trigonal Sn$_{2}$As$_{2}$Se$_{5}$ in P-3m1, No. 164, P-3m1 ordering, 0% unlike pairs by r²SCAN+rVV10 -> D$_{calc}$ 5.910 g/cc, average nearest-neighbor distance 2.746 Å, lattice parameter along the a axis 4.005 Å, unit-cell parameter c 31.64 Å
rhombohedral Ba$_{4}$AgAu$_{2}$Bi in R3m, No. 160, R3m ordering, 75% unlike pairs by r2SCAN -> D$_{calc}$ 7.460 g/cc, average nearest-neighbor distance 3.445 Å, lattice parameter along the a axis 5.719 Å, unit-cell parameter c 59.41 Å
AlAu5P in P4/mmm by PBEsol -> D$_{calc}$ 14.44 g/cc, average nearest-neighbor distance 2.669 Å, lattice parameter along the a axis 4.125 Å, unit-cell parameter c 7.049 Å, ⟨d$_{NN}$⟩ (Al site, 12-fold coordination) 2.856 Å
hexagonal Sr$_{3}$Ta$_{2}$O$_{3}$S$_{4}$ in P6$_{3}$, No. 173 by r2SCAN -> D$_{calc}$ 5.337 g/cc, average nearest-neighbor distance 2.277 Å, lattice parameter along the a axis 10.08 Å, unit-cell parameter c 5.661 Å, ⟨d$_{NN}$⟩ (Sr site, 2-fold coordination) 2.500 Å
trigonal Sn$_{2}$PtS$_{6}$ in P-3m1, No. 164 by r²SCAN+D3(BJ) -> D$_{calc}$ 5.369 g/cc, average nearest-neighbor distance 2.506 Å, lattice parameter along the a axis 3.617 Å, ⟨d$_{NN}$⟩ (Sn site, 6-fold coordination) 2.558 Å
hexagonal RbKHgSb in P6$_{3}$mc, No. 186 by r2SCAN -> D$_{calc}$ 4.806 g/cc, average nearest-neighbor distance 3.432 Å, lattice parameter along the a axis 5.612 Å, unit-cell parameter c 11.32 Å, shortest Hg–X distance (X any atom) 3.247 Å
monoclinic SbS$_{2}$ in C2/m, No. 12 by HSE06+D3 -> D$_{calc}$ 4.246 g/cc, average nearest-neighbor distance 2.313 Å, lattice parameter along the a axis 15.18 Å, unit-cell parameter b 3.893 Å, unit-cell parameter c 11.81 Å, β (conventional cell) 123.6 deg
tetragonal Ti$_{5}$Mn$_{3}$ in P4/mmm, No. 123 by PBEsol -> D$_{calc}$ 6.130 g/cc, average nearest-neighbor distance 2.513 Å, lattice parameter along the a axis 2.978 Å, unit-cell parameter c 12.34 Å, average first-shell bond length around the Ti site 2.724 Å
rock-salt CdSe, uniaxial [001] strain of +0.75% by r2SCAN -> D$_{calc}$ 6.873 g/cc, average nearest-neighbor distance 2.840 Å, shortest bond length from Cd to its first coordination sphere 2.840 Å, maximum first-shell Cd–neighbour separation r$_{max}$ 2.867 Å, mean transverse strain ε$_{trans}$ -0.203 %; vs expt.: unstrained CdSe (P63mc): density 5.74 g/cm³ (300 K)
Ba2RuNbO6 in P4/mmm, P4/mmm order with 33% unlike pairs by r2SCAN -> D$_{calc}$ 6.998 g/cc, average nearest-neighbor distance 2.161 Å
monoclinic Ba$_{4}$Sr$_{3}$MgGe$_{4}$ in Pm, No. 6 by HSE06 -> D$_{calc}$ 4.491 g/cc, average nearest-neighbor distance 3.230 Å, lattice parameter along the a axis 8.514 Å, unit-cell parameter b 5.125 Å, unit-cell parameter c 9.553 Å, β (conventional cell) 91.69 deg
monoclinic InTeCl in C2/m, No. 12 by r²SCAN+rVV10 -> D$_{calc}$ 4.476 g/cc, average nearest-neighbor distance 2.549 Å, lattice parameter along the a axis 14.53 Å, unit-cell parameter b 4.391 Å, unit-cell parameter c 7.064 Å, β (conventional cell) 113.8 deg
trigonal Sc$_{2}$TiN$_{3}$ in P-3m1, No. 164 by r2SCAN -> D$_{calc}$ 4.648 g/cc, average nearest-neighbor distance 2.186 Å, lattice parameter along the a axis 3.111 Å, unit-cell parameter c 7.667 Å, ⟨d$_{NN}$⟩ (Ti site, 6-fold coordination) 2.153 Å
Rh4AuPb3 in P4/mmm by r2SCAN -> D$_{calc}$ 14.33 g/cc, average nearest-neighbor distance 2.854 Å, lattice parameter along the a axis 4.487 Å, unit-cell parameter c 7.079 Å, ⟨d$_{NN}$⟩ (Pb site, 8-fold coordination) 2.860 Å
orthorhombic TaMoSi in Pnma, No. 62 by r2SCAN -> D$_{calc}$ 10.98 g/cc, average nearest-neighbor distance 2.517 Å, lattice parameter along the a axis 6.786 Å, unit-cell parameter b 3.375 Å, unit-cell parameter c 8.056 Å, ⟨d$_{NN}$⟩ (Ta site, 9-fold coordination) 2.813 Å
BaZrF6 in Fm-3m, -0.75% biaxial strain in the (110) plane by HSE06 -> D$_{calc}$ 2.930 g/cc, average nearest-neighbor distance 2.081 Å, shortest bond length from Ba to its first coordination sphere 2.563 Å, maximum first-shell Ba–neighbour separation r$_{max}$ 2.594 Å, strain component in the direction normal to (110) 0.765 %
rhombohedral Y$_{3}$Lu$_{3}$Zn$_{2}$N$_{2}$ in R-3m, No. 166 by r2SCAN -> D$_{calc}$ 7.660 g/cc, average nearest-neighbor distance 2.519 Å, lattice parameter along the a axis 6.628 Å, unit-cell parameter c 32.49 Å, ⟨d$_{NN}$⟩ (Lu site, 2-fold coordination) 2.314 Å
HfCoIn5 in P4/mmm by r2SCAN -> D$_{calc}$ 9.303 g/cc, average nearest-neighbor distance 2.793 Å, lattice parameter along the a axis 4.466 Å, unit-cell parameter c 7.262 Å, ⟨d$_{NN}$⟩ (Co site, 8-fold coordination) 2.660 Å
tetragonal EuMg$_{2}$Au$_{2}$ in I4/mmm, No. 139 by PBEsol -> D$_{calc}$ 8.903 g/cc, average nearest-neighbor distance 2.845 Å, lattice parameter along the a axis 4.217 Å, unit-cell parameter c 12.47 Å, ⟨d$_{NN}$⟩ (Eu site, 16-fold coordination) 3.524 Å
tetragonal Zr$_{2}$IrPt$_{3}$Si$_{4}$ in P-4m2, No. 115 by r2SCAN -> D$_{calc}$ 11.13 g/cc, average nearest-neighbor distance 2.491 Å, lattice parameter along the a axis 3.880 Å, unit-cell parameter c 10.62 Å, average first-shell bond length around the Pt site 2.426 Å
tetragonal TaW$_{2}$Al$_{5}$ in P4/mmm, No. 123 by r2SCAN -> D$_{calc}$ 9.190 g/cc, average nearest-neighbor distance 2.753 Å, lattice parameter along the a axis 3.893 Å, unit-cell parameter c 8.148 Å, ⟨d$_{NN}$⟩ (Ta site, 12-fold coordination) 2.812 Å
CdO in Fm-3m, -1.6% biaxial strain in the (001) plane by r2SCAN -> D$_{calc}$ 8.216 g/cc, average nearest-neighbor distance 2.324 Å, shortest bond length from O to its first coordination sphere 2.324 Å, maximum first-shell O–neighbour separation r$_{max}$ 2.402 Å, strain component in the direction normal to (001) 1.667 %; vs expt.: unstrained CdO (rock-salt, Fm-3m): density 8.15 g/cm³
trigonal Ti$_{3}$SnSe$_{3}$Te$_{5}$ in P3m1, No. 156 by r²SCAN+rVV10 -> D$_{calc}$ 5.827 g/cc, average nearest-neighbor distance 2.733 Å, lattice parameter along the a axis 3.692 Å, unit-cell parameter c 27.45 Å, ⟨d$_{NN}$⟩ (Sn site, 6-fold coordination) 2.896 Å
orthorhombic Mg$_{5}$Ag$_{6}$Cd in Immm, No. 71 by r2SCAN -> D$_{calc}$ 6.737 g/cc, average nearest-neighbor distance 2.843 Å, lattice parameter along the a axis 4.679 Å, unit-cell parameter b 6.662 Å, unit-cell parameter c 13.94 Å, ⟨d$_{NN}$⟩ (Cd site, 14-fold coordination) 3.070 Å